DFT results

At the DFT (r2SCAN) level, Pd2Sn3 (P63/mmc, No. 194) shows a density ρ of 8.79 g/cm^3, an energy relative to competing phases of 3 meV/atom, a cohesion energy of 4.00 eV atom⁻¹ and a density of states at the Fermi energy of 0.30 per eV per atom.

According to DFT (r2SCAN), diamond-cubic Ge (Fd-3m) has a net magnetization of 0.0 μ_B/atom.

According to hybrid DFT (HSE06), CaRu2As2 (I4/mmm) has a B (HSE06) of 112.6 GPa, a shear modulus (HSE06) of 70 GPa and an elastic modulus E at the HSE06 level of 174 GPa.

At the DFT (r2SCAN) level, MgZr2H6 (P-3m1, No. 164) shows a density ρ of 4.35 g/cm^3, an energy relative to competing phases of 21 meV/atom, a cohesion energy of 3.52 eV atom⁻¹ and a density of states at the Fermi energy of 0.14 per eV per atom.

According to DD-RSH-CAM with spin-orbit coupling, AgCd2AlTe4 (I-42m, No. 121) has a calculated difference between the lowest direct and fundamental band gaps (E_dir − E_g) in DD-RSH-CAM of 0.00 eV.

According to DFT (r2SCAN), CuCd2InSe4 (Cm, No. 8) has an enthalpy of formation of -0.6 eV atom⁻¹.

At the AFQMC on the volume (with the RPA's size correction) level, SnSi2O6 (C2/c, No. 15) shows a bulk modulus from auxiliary-field quantum Monte Carlo of 109.5 GPa, an AFQMC equilibrium volume of 12.02 Å³ per atom and an auxiliary-field quantum Monte Carlo correction to the volume of -0.9 %.

According to DFT (r2SCAN), a Ho3Fe2Ge4(3 1 -1) slab (C2/m, No. 12) has a workfunction of 3.9 eV.

According to DFT (r2SCAN), RbHTeO3 (P-1, No. 2) has a net magnetization of 0.0 μ_B/atom.

According to r2SCAN+rVV10, a ZrCl4(1 1 1) slab (P2/c, No. 13) has a surface energy σ of 0.2 J/m2.

At the hybrid DFT (HSE06) level, Mn2FeTi3(PO4)6 (R3) shows a calculated minimum vertical gap between the valence and conduction bands of 1.21 eV, a density ρ of 3.28 g/cm^3 and an energy relative to competing phases of 13 meV/atom.

At the DFT (PBEsol) level, the (110) surface of Ni3Sb (Pmmn) (no spin) shows a surface energy σ of 1.2 J/m2.

At the r2SCAN+rVV10 level, a cubic antiperovskite Ca3PN(3 1 0) slab shows a surface energy σ of 1.1 J/m2.

According to DFT (r2SCAN), Li4InF7 (P-1, No. 2) has a net magnetization of 0.0 μ_B/atom.

At the DFT (r2SCAN) level, the (13-1) surface of MnAl5 (C2/m) shows a workfunction of 4.1 eV.

At the r2SCAN+D4 level, a C6O3N6(1 1 -1) slab (P21, No. 4) shows a surface energy σ of 0.1 J/m2.

At the hybrid DFT (HSE06) level, NaNbS6 (Cc, No. 9) shows a calculated bandgap energy of 2.5 eV.

According to PBEsol+DMFT at 600 K with a fixed double counting, Ti2V2Co (I4/mmm, No. 139) has a magnetic-ion contribution to the states at the poorer edge of the DMFT gap (0 if there is no gap or a wide band sets it) of 0.00 %.

According to r2SCAN+rVV10, Sb2Se (P-3m1) has a volume of 29 Å³ per atom.

At the DFT (r2SCAN) level, CaAl2O(BO3)2 (R-3c, No. 167) shows a volume of 13 Å³ per atom.

At the DFT (r2SCAN) level, a MnWO4(0 1 0) slab (P2/c, No. 13) shows an ionization potential of 5.5 eV.

According to r2SCAN+U, MgCoGe2O6 (C2/c) has a maximum on-site magnetic moment of 2.61 μB, a magnetic polarization J of 0.00 T and an energy of the lowest non-ferromagnetic order relative to the ferromagnetic state of -2 meV per magnetic atom.

According to DFT (r2SCAN), Sc4AgAl3 (Pmmm, No. 47) has a volume of 20 Å³ per atom.

According to r2SCAN+U, Y3VO6 (Ia-3, No. 206) has a calculated minimum vertical gap between the valence and conduction bands of 1.57 eV.